Computed values

Crystal & Method & Remark & Result \\
\hline
O_ads on (111)-oriented Al & r2SCAN (our DFT code) & - & ΔE_ads(O, θ = 1/4 ML) -4.45 eV; E_ads(O) from 1/4 to 1/2 ML -4.95 eV; ΔWF at 1/4 ML coverage 0.26 eV; ν⊥(O) at 1/4 ML 406 cm⁻¹ \\
Cu Σ5(210) GB with interstitial C (site 1) in a 3× supercell & r2SCAN & - & average segregation energy per defect -0.897 eV; volume expansion per unit boundary area 0.436 Å; specific resistance AR 0.3554 fΩ m² \\
insertion AlH + H3SiH2Si–OH → H3SiH2Si–AlH–OH & CCSD(T) at the basis limit & - & binding energy Eb of the complex 50.41 kJ/mol; insertion barrier ΔE‡ -11.55 kJ/mol; reaction energy ΔE -184.15 kJ/mol \\
Sn substituting for Ge in plane 2 at the interface of amorphous Ti0.33(Si,Ge)0.67 on Si0.5Ge0.5 (site 4, with 1 Ti, 3 Ge and 1 Si neighbors, sample 4) & a tunnelling model on r2SCAN (VASP, relaxed) & - & log10 of the specific contact resistivity in Ω·cm² -9.16 \\
Si-site S at the junction of amorphous Ti0.50Si0.50 with Si (wide sample no. 2, plane 1, site no. 7, local environment: 4 Ti, 3 Si) & r2SCAN (VASP, unrelaxed) & - & energy change on segregation from the bulk -0.852 eV; ΔSBH for electrons 0.00107 eV \\
reaction between F2(HO)Si-OCH3 and two molecules of HF & OrbMol (a learned potential, on PBE0 structures) & - & activation energy barrier -0.117 eV; reaction energy -0.265 eV \\
Σ = 13 (510) copper grain boundary with one O atom in place of the loosely packed Cu atom and another in place of the tightly packed one & LDA (CP2K, unrelaxed, basis: double-ζ polarised) & - & specific resistance AR 0.9748 fΩ m² \\
Se for Si in the film (site 4, with 7 Ti and 3 Si as neighbours) at a contact of amorphous Ti0.50Si0.50 on Si, sample 3 & PET-MAD (a learned potential, unrelaxed) & - & energy change on segregation from the bulk -0.569 eV \\
Si(001)–SiO2 interface model B with P migrating via Si³⁺–O–Sn_Si (substitutional Sn at a Si³⁺ position, crossing no. 6, θ(Si–O–Si) = 137°) & PET-MAD (a learned potential) & - & ΔE of the hop -0.429 eV; activation barrier Ea for the diffusion jump 0.486 eV \\
tin replacing silicon at site 3 (surrounded by 2 Zr and 4 Si) in atomic plane 2 of sample 2 of an amorphous Zr0.50Si0.50 contact on silicon & r2SCAN (VASP, relaxed, spin orbit: False) & - & energy change on segregation from the bulk 0.00462 eV; ΔSBH for electrons -0.0948 eV; dopant-induced volume change 6.85 Å³ \\
oxygen on a monolayer of Tc on Ru(0001) & PET-MAD (a learned potential) & - & ΔE_ads(O, θ = 1/4 ML) -4.37 eV; E_ads(O) from 1/4 to 1/2 ML -4.23 eV; O adsorption energy (θ = 1/2 → 1 ML) -3.96 eV; ν⊥(O) at 1/4 ML 520 cm⁻¹ \\
O adlayer on a monolayer Pt film on Ir(111) under an imposed strain of +3% & PET-MAD (a learned potential) & - & ΔE_ads(O, θ = 1/4 ML) -1.94 eV; E_ads(O) from 1/4 to 1/2 ML -1.34 eV; O adsorption energy (θ = 1/2 → 1 ML) -0.198 eV; ν⊥(O) at 1/4 ML 435 cm⁻¹ \\
O adsorbed on monolayer Ni on Ru(0001) & r2SCAN (VASP) & - & ΔE_ads(O, θ = 1/4 ML) -2.95 eV; E_ads(O) from 1/4 to 1/2 ML -2.02 eV; O adsorption energy (θ = 1/2 → 1 ML) -0.993 eV; ΔWF at 1/4 ML coverage 0.41 eV; ν⊥(O) at 1/4 ML 416 cm⁻¹ \\
O_ads on Ru(0001) covered with one monolayer of Pd and then dosed with 1000 L of O2 at 450 K & kinetic Monte Carlo on PET-MAD (a learned potential) & - & oxygen coverage 0.44 ML \\
O jump along Si(0)-Si(2+)-O in SiO2/Si(001) interface model B (entry 33, Si-Si distance 2.37 Å, Si-O-Si angle 143°) at a strain of +5.6% & PET-MAD (a learned potential) & - & ΔE of the hop 5.12 eV; activation barrier Ea for the diffusion jump 5.12 eV \\
zirconium (0001) surface with adsorbed O from an O2 exposure of 1 × 10⁻⁶ Torr·s at 400 K & kinetic Monte Carlo on PET-MAD (a learned potential) & - & oxygen coverage 0.34 ML \\
C hopping along C(for Si²⁺)-O-Si⁴⁺ at a Si(001)/SiO2 interface, model A (across 3: Si-O-Si 126°) & PET-MAD (a learned potential) & - & defect formation energy relative to the atom in c-Si 1.58 eV; ΔE of the hop 1.10 eV \\
antimony incorporated in the film on the silicon site surrounded by 2 titanium and 4 silicon atoms (site 2) in sample 4 of silicon contacted with amorphous Ti0.33Si0.67 & PET-MAD (a learned potential, unrelaxed) & - & energy change on segregation from the bulk 0.336 eV \\
insertion CF(OH) + H3Si–SiH3 → H3Si–CF(OH)–SiH3 & CCSD(T) (PySCF, jul-cc-pV(D+d)Z) & - & insertion barrier ΔE‡ 80.99 kJ/mol; reaction energy ΔE -162.62 kJ/mol; singlet-triplet energy gap ΔEST of the attacker 228.83 kJ/mol \\
Mo Σ13(320) GB with two S interstitials (sites 1 and 2) & PET-MAD (a learned potential) & - & average segregation energy per defect -2.52 eV; volume expansion per unit boundary area 0.691 Å \\
insertion GaH + H3Sn–NH2 → H3Sn–GaH–NH2 & CCSD(T) (Psi4, jul-cc-pV(D+d)Z) & - & binding energy Eb of the complex 45.19 kJ/mol; insertion barrier ΔE‡ 7.60 kJ/mol; reaction energy ΔE -156.62 kJ/mol \\
O on Cu(111) under +1% strain & HSE06 (our DFT code) & may be unconverged & ΔWF at 1/4 ML coverage 1.36 eV \\
insertion GeH2 + H3Ge–OH → H3Ge–GeH2–OH & r2SCAN (PySCF) & - & binding energy Eb of the complex 69.52 kJ/mol; insertion barrier ΔE‡ -25.63 kJ/mol; reaction energy ΔE -183.38 kJ/mol \\
interfacial Si diffusion step in Si(111)/SiO2 (model A, path Si¹⁺-Si¹⁺-O, entry #16, Si-Si = 2.30 Å, Si-O-Si = 135°) & HSE06 & the structure didn't stay intact & defect formation energy relative to the atom in c-Si 3.34 eV; ΔE of the hop -1.50 eV; activation barrier Ea for the diffusion jump 0.903 eV \\